Calculated properties

KLiHgF₆ (P312) by PET-MAD-S 1.6 (machine-learned potential) => cell volume per atom 16.1 Å³ per atom
HPb₂PF₁₀ (P1̄), Sb at the Pb position, 1 out of 4 by DD-RSH-CAM => theoretical energy of the lowest unoccupied state relative to the highest occupied state 4.502 eV, net spin magnetic moment per cell 1 μ_B
PbBi₂Po₄ (R3̄m) by rVV10 (remark: without LO-TO splitting) => highest optical phonon frequency at Γ 111 cm-1
Ga2AlAs3 (P21), neutral Ga-on-Al antisite, 72-atom cell, from the pure elements by PET-OMAD-S (machine-learned potential) => ΔEf 0.22 eV
ordered PbS₀.₂Te₀.₈(112̄0) surface (R3̄m), 9.0 Å thick film by DFT-PBEsol => surface energy 0.32 J/m2
Cd3HgSe4 (Pmc21), (010) surface, 14.9 Å film by DFT-HSE06 => EA 4.61 eV
La₂Ir₂Al₃ (C2/m) by DFT-r2SCAN => bulk modulus K 104 GPa
SrPd₄In₆ (I4̄2m), Ag at the Pd position, 1 out of 12 by r2SCAN+SOC (remark: doubtful: it includes the strain energy of another functional's geometry) => energy of substitution 1.02 eV
Sc2BiS (R-3m), (11-20) surface, 5.7 Å film by DFT-r2SCAN => mean nearest-neighbour distance 2.659 Å, distance between the top and bottom atomic planes of the slab 4.719 Å, smallest interatomic separation 2.505 Å
Sr₅Pt₂Sn (Fmmm), Zn at the Pt position, 1 out of 8 by DFT-HSE06 => electronic density of states near the Fermi level (within about 0.4 eV) 0.498 states/eV per atom
MgAl₂B₆ (P6/mmm) by DFT-PBEsol => bulk modulus K 185 GPa
Ti₆ZnBi (P6̄m2), Ag at the Bi position, 1 out of 6 by PET-OMat-S (machine-learned potential) => energy of substitution 0.70 eV
TaPdNiTe₃ (P2₁/m), 2D sheet, 1-layer-thick film by N12 => E_vac − EF 4.26 eV
Sr2TaTiNi2As4 (C222) by DFT-r2SCAN => bulk modulus K 74 GPa
SrMgCu₂Zn₂(112̄0) surface (P3̄m1), 8.6 Å thick film by r2SCAN+D4 => E_vac − EF 3.54 eV
Sr₂IrPtSn₄ (Amm2) by HISS+SOC => cell volume per atom 24.3 Å³ per atom
pyrochlore Sc₂Mn₂O₇, Cd at the Sc position, 1 out of 8 by DFT-r2SCAN => energy of substitution 7.97 eV
K₂LiScCl₆(100) surface (I4/m), 13.8 Å thick film by MACE-MPA-0+D3(BJ) (machine-learned potential) => surface energy 0.44 J/m2
ordered PbS₀.₅Te₀.₅(112̄0) surface (R3m), 12.8 Å thick film by DFT-HSE06 => ionisation energy 4.95 eV
Ag3PSe4 (Pmn21), Nb substituting for Ag (site 2 of 2), 1 in 12 by DFT (LDA) => theoretical energy of the lowest unoccupied state relative to the highest occupied state 0.092 eV
Fe₂CoPt₃(010) surface (Cmmm), 17.0 Å thick film by EAM (force field) => surface energy 2.63 J/m2
PtCu4 (I4/mmm), (101) surface, 10.8 Å film by HSE12s => E_vac − EF 4.55 eV
Fe2P-type dicobalt phosphide, Zn at the Co position (4-fold site), 1 out of 18 by DFT-PBEsol => energy of substitution 1.44 eV
V₂Ru(010) surface (Cmcm), 12.6 Å thick film by vdW-DF => electronic density of states near the Fermi level (within about 0.2 eV) 0.919 states/eV per atom